Calculated properties

[scalar-relativistic ωB97M-V] an isolated pair of neutral Zn and Tc atoms, lowest electronic state found, head-on collision, by centre-of-mass energy (remark: not checked against measurements): distance of closest approach (at 1 eV) = 2.095 Å, distance of closest approach (at 3 eV) = 1.866 Å, distance of closest approach (at 10 eV) = 1.604 Å, distance of closest approach (at 30 eV) = 1.345 Å, distance of closest approach (at 100 eV) = 1.065 Å, distance of closest approach (at 300 eV) = 0.827 Å
[LC-ωPBE-D3(BJ)/SMD//B3LYP-D4 with no outer waters] aqueous conversion of [Si(C2O4)(OH)4]²⁻ (octahedral, singlet, ligand bound by 2 carboxyl O) to [SiO(C2O4)(OH)2]²⁻ (tetrahedral, singlet, ligand bound by 1 carboxyl O), balanced by liquid water; ligand, in any protonation state: oxalate (remark: not checked against measurements): standard Gibbs energy change at 25 °C = 11.4 kJ/mol